Calculated properties

## hexagonal YAu2In (space group P63/mmc)
r²SCAN results
lattice constant a: 4.719 Å
lattice constant c: 9.011 Å
density: 11.42 g/cm³
mean distance to the nearest neighbour: 2.902 Å
shortest distance between two atoms: 2.844 Å